{"formula": "freestanding (100)-oriented HfO2 thin film 6 cation layers thick, cut from the ferroelectric orthorhombic Pca2_1 phase", "case": "polarization axis c, 1×2 in-plane supercell, no surface passivation, 2 Hf replaced by Al plus 1 O vacancy per 51 Å², substitution in the cation layer nearest the surface", "xc": "one-shot HSE06 on r2SCAN+rVV10 orbitals and geometries", "remark": "not checked against measurements; the doped film is only metastable", "solution energy (taking up corundum and giving off monoclinic HfO2) [eV per Al]": -0.059}